We ran GGA-PBEsol on monoclinic LaYbH2O4 (Pm, No. 6) and found that its ε∞ (isotropic average) is 3.913 and its isotropically averaged refractive index n(λ → ∞) is 1.978.

We ran HSE06 on a (11-20) surface slab of Pt2Zn4AlSi (about 10 Å thick (on the ordered crystal's own axes), with Pd for the outermost Pt) and found that its work function Φ is 4.75 eV.

We ran r²SCAN on orthorhombic Hf2ZrCN2(001) (Immm, No. 71) (9.7 Å film) and found that its mean NN distance is 2.212 Å, its z_max − z_min of the slab's atomic positions is 7.917 Å and its minimum nearest-neighbour distance is 2.165 Å.

When orthorhombic BaAu2GeS2Se2 (P21212, No. 18) is calculated with HSE06, the volume is 27.3 Å³/atom.

We ran r²SCAN on a Nb-on-Ta substitution (NbTa) in trigonal Ba3LaTa2O9 (P-3m1, No. 164) (1 in 6) and found that its density of states N(E) averaged over approximately EF ± 0.4 eV is 0.214 states/eV per atom.

When a N-on-C substitution (NC) in triclinic Zr4C2O (P-1, No. 2) (1 in 10) is calculated with TM, the density of states N(E) averaged over approximately EF ± 0.4 eV is 0.357 states/eV per atom.

When a Co-on-Mn substitution (CoMn) (8-fold site) in trigonal MnFe5Ge3 (P-31m, No. 162) (1 in 4) is calculated with GGA-PBEsol (remark: doubtful), the density of states N(E) averaged over approximately EF ± 0.4 eV is 0.826 states/eV per atom, the spin polarization P close to the Fermi level is 19.90 %, the net magnetic moment of the simulation cell (spin only) is 23.41 μ_B and the largest on-site spin moment is 2.606 μ_B.

When cubic Cs2PoI6(111) (Fm-3m, No. 225) (20.3 Å film) is calculated with HSE06, the surface energy per unit area is 0.04 J/m2.

When the neutral Pd vacancy (VPd) in tetragonal Ti2PdIn (P4/mmm, No. 123) (32-atom cell) is calculated with HSE12s, the density of states N(E) averaged over approximately EF ± 0.4 eV is 0.885 states/eV per atom.

We ran r²SCAN on tetragonal Y5P4S(100) (I4/m, No. 87) (8.8 Å film) and found that its mean NN distance is 2.733 Å, its z_max − z_min of the slab's atomic positions is 8.181 Å and its minimum nearest-neighbour distance is 2.666 Å.

When monoclinic Cd2SnO4(100) (C2/m, No. 12) (10.0 Å film) is calculated with HSE06, the theoretical E_gap is 2.23 eV.

When hexagonal Hf4InC2Sb(11-20) (P-6m2, No. 187) (8.3 Å film) is calculated with r2SCAN+SOC (remark: doubtful), the density of states N(E) averaged over approximately EF ± 0.2 eV is 0.477 states/eV per atom.